Computed values

GGA-PBEsol run on titanium dioxide (#180), (11-20) surface, 6.7 Å thick film finished: EA = 4.11 eV [observed: TiO2 (rutile, P42/mnm): electron affinity 4 eV]
GGA-PBEsol run on arsenic triselenide, isolated sheet finished: EA = 3.82 eV